Calculated properties

| Compound | Space group | Case | Functional | Remark | Result |
|---|---|---|---|---|---|
| tetradymite (Bi2Te2S) | R-3m | shear strain of +1.2% between the [11-20] and [0001] directions | rVV10 | - | strain energy per atom 0.297 meV atom⁻¹; shearing stress (τ) 0.242 GPa |
| La2PdZnAs2O2 | P-4m2 | uniaxial strain ε = +1.6% along [100] | MACE-MPA-0 (machine-learned potential) | - | strain energy per atom 1.430 meV atom⁻¹; uniaxial normal stress (compression negative) 1.565 GPa |
| CsRbSn2O3 | R-3m | (10-10) in-plane biaxial strain of -1.6% | SCAN+rVV10 | - | strain energy per atom 2.844 meV atom⁻¹; half-trace of the in-plane stress tensor (compression negative) -1.082 GPa |
| tetragonal zircon BiVO4 | I41/amd | -0.8% uniaxial strain along [100] | MACE-MPA-0 (machine-learned potential) | - | strain energy per atom 0.492 meV atom⁻¹; uniaxial normal stress (compression negative) -1.339 GPa |
| Li6YLuAs4 | C2/m | (100) in-plane biaxial strain of +2% | DFT (r2SCAN) | - | strain energy per atom 6.315 meV atom⁻¹; half-trace of the in-plane stress tensor (compression negative) 2.850 GPa |
| MgLi2SiTe4 | I-42m | uniaxial strain ε = +1% along [100] | r2SCAN+SOC | - | strain energy per atom 0.219 meV atom⁻¹; uniaxial normal stress (compression negative) 0.234 GPa |
| Sr2PtH4 | I4/mmm | (001) in-plane biaxial strain of +1% | SevenNet-l3i5 (machine-learned potential) | - | strain energy per atom 0.798 meV atom⁻¹; half-trace of the in-plane stress tensor (compression negative) 0.838 GPa |
| Te2SeSO8 | Cm | (010) biaxial strain, ε_∥ = +3%, ε_⊥ = 0 | DFT (PBEsol) | - | strain energy per atom 4.257 meV atom⁻¹; half-trace of the in-plane stress tensor (compression negative) 1.364 GPa |
| ZrS2 | R-3m | +1.5% biaxial strain in the (0001) plane | r2SCAN+D3(BJ) | - | strain energy per atom 4.994 meV atom⁻¹; half-trace of the in-plane stress tensor (compression negative) 2.312 GPa |
| FeCo2Sb | I4/mmm | (001) in-plane biaxial strain of -1% | CHGNet 0.3.0 (machine-learned potential) | - | strain energy per atom 0.471 meV atom⁻¹; half-trace of the in-plane stress tensor (compression negative) -0.458 GPa |
| In4Al2PSb5 | P3m1 | -3% biaxial strain in the (0001) plane | DFT (PBEsol) | - | strain energy per atom 18.44 meV atom⁻¹; half-trace of the in-plane stress tensor (compression negative) -3.288 GPa |
| wurtzite ZnS | P63mc | +1% biaxial strain in the (10-10) plane | DFT (r2SCAN) | - | strain energy per atom 1.579 meV atom⁻¹; half-trace of the in-plane stress tensor (compression negative) 1.423 GPa |
| Cd4Hg2S3TeSe2 | Cm | (001) in-plane biaxial strain of -2.4% | DFT (PBEsol) | - | strain energy per atom 8.384 meV atom⁻¹; half-trace of the in-plane stress tensor (compression negative) -2.043 GPa |
| CsRb2At3 | P-3m1 | (0001) in-plane biaxial strain of -0.5% | DFT (PBEsol) | - | strain energy per atom 0.091 meV atom⁻¹; half-trace of the in-plane stress tensor (compression negative) -0.050 GPa |
| GeSiC | Imm2 | +3% [100] uniaxial strain, lateral dimensions fixed | hybrid DFT (HSE06) | - | strain energy per atom 11.86 meV atom⁻¹; uniaxial normal stress (compression negative) 8.695 GPa |
| zinc-blende BeS | F-43m | (110) in-plane biaxial strain of -2% | mBEEF | - | strain energy per atom 8.814 meV atom⁻¹; half-trace of the in-plane stress tensor (compression negative) -4.885 GPa |
| 27R-SiC | - | uniaxial strain ε = -3% along [1-100] | MACE-MPA-0 (machine-learned potential) | - | strain energy per atom 12.20 meV atom⁻¹; uniaxial normal stress (compression negative) -12.35 GPa |
| Ga2SeTe2 | Imm2 | (001) in-plane biaxial strain of +3% | DFT (r2SCAN) | - | strain energy per atom 10.36 meV atom⁻¹; half-trace of the in-plane stress tensor (compression negative) 1.731 GPa |
| B3As2Sb | I-4m2 | (001) in-plane biaxial strain of +1% | DFT (PBEsol) | - | strain energy per atom 2.438 meV atom⁻¹; half-trace of the in-plane stress tensor (compression negative) 2.598 GPa |
| ordered Sc0.5Al0.5N | R-3m | uniaxial strain ε = -2.4% along [11-20] | optB88-vdW | - | strain energy per atom 7.502 meV atom⁻¹; uniaxial normal stress (compression negative) -10.11 GPa |
| α-MoTe2 | - | (0001) biaxial strain, ε_∥ = -3%, ε_⊥ = 0 | BEEF-vdW | - | strain energy per atom 22.89 meV atom⁻¹; half-trace of the in-plane stress tensor (compression negative) -4.722 GPa |
| Ta2O5 | C2/m | (100) in-plane biaxial strain of -1% | SevenNet-0 (machine-learned potential) | doubtful: it relaxed to a cell whose proportions differ from the given one's by over 8% | strain energy per atom 1.304 meV atom⁻¹; half-trace of the in-plane stress tensor (compression negative) -1.107 GPa |
| In2Ga3As4Sb | R3m | +2% biaxial strain in the (0001) plane, other dimensions held | DFT (r2SCAN) | - | strain energy per atom 8.809 meV atom⁻¹; half-trace of the in-plane stress tensor (compression negative) 2.564 GPa |
| Au2In2Sb | P-3m1 | -1.5% uniaxial strain along [11-20] | PET-OMAD-S (machine-learned potential) | - | strain energy per atom 0.306 meV atom⁻¹; uniaxial normal stress (compression negative) -0.225 GPa |
| Ca2CdIBr5 | Cm | uniaxial strain ε = +2.4% along [010] | PET-OMAD-S+D3(BJ) (machine-learned potential) | - | strain energy per atom 1.854 meV atom⁻¹; uniaxial normal stress (compression negative) 0.821 GPa |
| Cs2GeCl5Br | I4mm | +1.6% [110] uniaxial strain, lateral dimensions fixed | PBEsol+D3 | - | strain energy per atom 0.646 meV atom⁻¹; uniaxial normal stress (compression negative) 0.440 GPa |
| GaAl4PSb4 | R3m | (0001) in-plane biaxial strain of +3% | r2SCAN+SOC | - | strain energy per atom 19.03 meV atom⁻¹; half-trace of the in-plane stress tensor (compression negative) 3.530 GPa |
| In3GaP2As2 | Amm2 | shear strain of +1.12% between the [100] and [010] directions | PET-MAD-S 1.6 (machine-learned potential) | - | strain energy per atom 0.223 meV atom⁻¹; shearing stress (τ) 0.236 GPa |
| ThTeF2 | Pmmn | uniaxial strain ε = -1.6% along [001] | OFR2 | - | strain energy per atom 1.310 meV atom⁻¹; uniaxial normal stress (compression negative) -1.294 GPa |
| NaLiRaSnSe4 | I-4 | +3.6% uniaxial strain along [001] | r2SCAN+D3(BJ)+SOC | - | strain energy per atom 3.408 meV atom⁻¹; uniaxial normal stress (compression negative) 1.009 GPa |
| AlN | F-43m | (001) in-plane biaxial strain of +3% | MEAM (force field) | - | strain energy per atom 7.666 meV atom⁻¹; half-trace of the in-plane stress tensor (compression negative) 2.966 GPa |
| zinc-blende BeO | - | (001) in-plane biaxial strain of +1.5% | PET-OMat-S (machine-learned potential) | - | strain energy per atom 3.384 meV atom⁻¹; half-trace of the in-plane stress tensor (compression negative) 5.061 GPa |